DFT results

At the r²SCAN+rVV10 level, CsBa2Br5 (P21/c) shows a formation energy from the elements of -2.44 eV atom⁻¹.
According to vdW-DF-cx, trigonal IrTeI (P3m1) has a mean atomic volume of 27.1 Å^3/atom.
At the VASP (PBEsol with hybrid band edges) level, GaAs:Be (40% GaP, [Be] = 10^17.9 cm⁻³, growth temperature 1000 °C, anion share 0.3) (remark: in holes, at the solubility limit) shows a log₁₀(doping limit/cm⁻³) of 19.79.
According to r2SCAN, a (001)-oriented surface of tetragonal ThRhBC (P4/nmm) has an E_surf of 1.64 J/m2.
At the r²SCAN+rVV10 level, YZnGa (P63/mmc) shows a mean atomic volume of 19.8 Å^3/atom.
According to VASP (PBEsol with hybrid band edges), CuI, doped with 10^18 cm⁻³ Na, grown at 250 °C with anion share 0.9 has a log10 of the hole concentration in cm⁻³ of 19.05, an acceptor transition level relative to the VBM of 0.150 eV, a log₁₀(compensating charge density/cm⁻³) of 16.93, a log10 dopant solubility [cm^-3] of 16.32 and a supersaturation expressed as a chemical potential difference of 0.175 eV.
According to r2SCAN, ThCr2Si2-type LuIr2Si2 has a calculated density of 12.75 g/cm^3, an E_compound − E_competing phases of -83 meV per atom, a cohesive energy Ec of 6.69 eV atom⁻¹ and a total DOS at the Fermi energy of 0.33 per eV per atom.
According to our DFT code (LDA), TiC on GaN with an interlayer of 11 aluminum nitride planes followed by two gallium nitride planes (strain −1%, indium in plane no. 3 of the channel) (remark: planes in order from the GaN) has a sheet carrier density ns of 16.5 10¹²/cm², an average ΦB of 2.39 eV, a minimum intralayer buckling δ_min of the nitride planes of 0.56 Å, a depth of the confined electron gas of 5.55 Å and a subband splitting energy of 1.06 eV.